Computed values

formula  space group  method  remark  formation energy referenced to the Fm-3m phases of Li3Sb and Li3Bi [meV per atom]
BiLi6Sb  P4/mmm, No. 123  PBEsol+D3(BJ)  doubtful: it includes the strain energy of another functional's geometry  0.657